Computed values

At the r2SCAN level, Co4CuSe8 [F-43m, cubic] shows a bulk modulus K of 72 GPa.
At the r2SCAN+rVV10 level, Al2O12Sn4 [P-1, triclinic] shows a bulk modulus K of 76 GPa.
According to r2SCAN, In2SnY [P4/mmm, tetragonal] has a bulk modulus K of 62 GPa.
At the r2SCAN level, Sr2Pt8P [Amm2] shows a bulk modulus K of 157 GPa.
At the r2SCAN+rVV10 level, CsLuTe3Zn [Cmcm, orthorhombic] shows a bulk modulus K of 24 GPa.
At the r2SCAN+rVV10 level, β-gallium oxyhydroxide [Pmn21, orthorhombic] shows a bulk modulus K of 163 GPa.
According to r2SCAN+rVV10, LaRhGa4 [Pmma] has a bulk modulus K of 97 GPa.
At the r2SCAN level, Ni3Sr2 [Cmce, orthorhombic] shows a bulk modulus K of 60 GPa.
At the r2SCAN+rVV10 level, Sr2CuGeSi2 [Fmmm] shows a bulk modulus K of 66 GPa.
According to r2SCAN, Th2C2As [C2/c] has a bulk modulus K of 109 GPa.
According to r2SCAN+rVV10, F6MgRb4 [R-3c, rhombohedral] has a bulk modulus K of 35 GPa.
At the PBEsol level, Ca2PdGa7 [P-4m2] shows a bulk modulus K of 67 GPa.
According to r2SCAN+rVV10, NO6Ta3 [Cm, monoclinic] has a bulk modulus K of 213 GPa.
According to r2SCAN+rVV10, Be4CsP3 [P4/mmm, tetragonal] has a bulk modulus K of 59 GPa.
At the r2SCAN+rVV10 level, K3SnTe3 [P21/c] shows a bulk modulus K of 16 GPa.
At the r2SCAN level, B4CrHf [P6/mmm, hexagonal] shows a bulk modulus K of 241 GPa.